Calculated properties

interfacial B interstitial in the coincidence cell of tetragonal MoSi2(110) on Ta-terminated WC-type TaN(0001), one impurity atom per 0.71 nm², near-coincidence match of 4:9 surface cells, in-plane rotation 0.1°, misfit accommodated by straining TaN 2.8% and 2.5% by DFT (PBEsol) (remark: not checked against measurements; an idealized interface, with no sites tried inside the TaN) => interstitial segregation energy from bulk MoSi2 at the lowest-energy segregation site (negative if exothermic) -1.80 eV
B (interstitial) at the MoSi2(110)∥SiC(111) coincidence interface (tetragonal MoSi2, Si-terminated 3C-SiC), energetically preferred interstitial site, solute coverage of one atom per 0.71 nm², surface unit cells matched 4:9, relative rotation 0.1°, -2% and -2.3% strain on SiC by DFT (r2SCAN) (remark: not checked against measurements; an idealized interface, with no sites tried inside the SiC) => energy change on segregation from an interstitial site in bulk MoSi2 (negative if energetically favourable) -1.49 eV